{"compound": "periodic stack of TiO₂ and HfO₂ (110) layers sharing one rutile lattice", "system": "1 and 3 cation planes in turn, stress-free, space group Pm, the ideal rutile cell's axes a ≤ b, single domain at 0 K and fixed strain", "method": "DFT (PBEsol)", "remark": "the same calculation in r2SCAN+rVV10 missed its lab check; the cell is polar, so this may be a frozen ferroelectric's response; undoped rutile TiO2 comes out much too soft", "minimum eigenvalue of the total (electronic + ionic) dielectric tensor": 29.5, "second-largest eigenvalue of the total (electronic + ionic) dielectric tensor": 32.2, "static dielectric constant κ along the highest-permittivity principal axis": 32.3}
{"compound": "rock salt-type GaN:Lu (50% of cations)", "system": "zero stress, one Ga₂₄Lu₂₄N₄₈ special quasirandom structure (SQS)", "method": "r2SCAN+rVV10", "remark": "not checked against measurements", "a lattice parameter [Å]": 4.531}